{"formula": "PdRhLiGe", "sg": "Pnma, #62", "xc": "DFT-r2SCAN", "Fermi velocity (RMS average) [10⁵ m/s]": 6.57, "ωp,max/ωp,min": 1.26}
{"formula": "RhCo3N", "sg": "Pm-3m, #221", "xc": "DFT-r2SCAN", "Fermi velocity (RMS average) [10⁵ m/s]": 2.77, "majority-spin plasma frequency squared minus minority-spin plasma frequency squared [eV²]": -6.9}
{"formula": "FeTiGe", "sg": "F-43m, #216", "xc": "DFT-r2SCAN", "Fermi velocity (RMS average) [10⁵ m/s]": 2.37, "majority-spin plasma frequency squared minus minority-spin plasma frequency squared [eV²]": 0.0}
{"formula": "CaNi5", "sg": "P6/mmm", "xc": "DFT-r2SCAN", "Fermi velocity (RMS average) [10⁵ m/s]": 3.31, "majority-spin plasma frequency squared minus minority-spin plasma frequency squared [eV²]": 3.9}
{"formula": "SrCuPH", "sg": "P4/nmm", "xc": "DFT-r2SCAN", "Fermi velocity (RMS average) [10⁵ m/s]": 4.78, "intermediate-to-minimum plasma frequency ratio": 4.0}
{"formula": "Ga10Co", "sg": "P4/mmm, #123", "xc": "DFT-r2SCAN", "Fermi velocity (RMS average) [10⁵ m/s]": 9.08, "ωp,max/ωp,min": 1.51}
{"formula": "Al3Ni5Hf5Sb2", "sg": "C2, #5", "xc": "DFT-r2SCAN", "Fermi velocity (RMS average) [10⁵ m/s]": 0.97}
{"formula": "Mg4BaGe3", "sg": "P4/mmm, #123", "xc": "DFT-r2SCAN", "Fermi velocity (RMS average) [10⁵ m/s]": 3.65, "intermediate-to-minimum plasma frequency ratio": 1.1}
{"formula": "Ga8CoHf2", "sg": "P4/mmm, #123", "xc": "DFT-r2SCAN", "Fermi velocity (RMS average) [10⁵ m/s]": 6.94, "ωp,max/ωp,min": 1.87}
{"formula": "Pt3Nb5", "sg": "C2, #5", "xc": "DFT-r2SCAN", "Fermi velocity (RMS average) [10⁵ m/s]": 1.55}
{"formula": "NiAs-type iron mononitride", "sg": "P63/mmc, #194", "xc": "DFT-r2SCAN", "Fermi velocity (RMS average) [10⁵ m/s]": 2.68, "majority-spin plasma frequency squared minus minority-spin plasma frequency squared [eV²]": 0.0}
{"formula": "CoNbP2", "sg": "Pnma, #62", "xc": "DFT-r2SCAN", "Fermi velocity (RMS average) [10⁵ m/s]": 3.30}
{"formula": "Ga8CoY2", "sg": "P4/mmm, #123", "xc": "DFT-r2SCAN", "Fermi velocity (RMS average) [10⁵ m/s]": 7.16, "ωp,max/ωp,min": 1.73}
{"formula": "full-Heusler GaVFe2", "xc": "DFT-r2SCAN", "Fermi velocity (RMS average) [10⁵ m/s]": 3.67}
{"formula": "Mn2ScB4", "sg": "Immm, #71", "xc": "DFT-r2SCAN", "Fermi velocity (RMS average) [10⁵ m/s]": 3.23, "majority-spin plasma frequency squared minus minority-spin plasma frequency squared [eV²]": 0.0}
{"formula": "D019 Fe3Ge", "sg": "P63/mmc", "xc": "DFT-r2SCAN", "Fermi velocity (RMS average) [10⁵ m/s]": 4.50, "majority-spin plasma frequency squared minus minority-spin plasma frequency squared [eV²]": 15.9}
{"formula": "Ba4Pd3P5", "sg": "R3", "xc": "DFT-r2SCAN", "Fermi velocity (RMS average) [10⁵ m/s]": 1.70}
{"formula": "CdZr3", "sg": "Pm-3m, #221", "xc": "DFT-r2SCAN", "Fermi velocity (RMS average) [10⁵ m/s]": 3.57}
{"formula": "L12 GaFe3", "sg": "Pm-3m, #221", "xc": "DFT-r2SCAN", "Fermi velocity (RMS average) [10⁵ m/s]": 4.09, "majority-spin plasma frequency squared minus minority-spin plasma frequency squared [eV²]": 1.8}
{"formula": "Co2NbYGe4", "sg": "Immm, #71", "xc": "DFT-r2SCAN", "Fermi velocity (RMS average) [10⁵ m/s]": 3.13, "ωp,max/ωp,min": 1.37}
{"formula": "ZnPd2Mn", "sg": "I4/mmm, #139", "xc": "DFT-r2SCAN", "Fermi velocity (RMS average) [10⁵ m/s]": 6.70}
{"formula": "TiHf2Sb", "sg": "I-4, #82", "xc": "DFT-r2SCAN", "Fermi velocity (RMS average) [10⁵ m/s]": 1.53}
{"formula": "cubic strontium molybdenum trioxide", "xc": "DFT-r2SCAN", "Fermi velocity (RMS average) [10⁵ m/s]": 4.40}
{"formula": "Sc3Zr2Si3", "sg": "P63/mcm", "xc": "DFT-r2SCAN", "Fermi velocity (RMS average) [10⁵ m/s]": 2.65}